DFT (PBE) gives NiO₆Sr₂Te in I4/m a largest local spin magnetic moment μ_spin of 1.695 μ_B.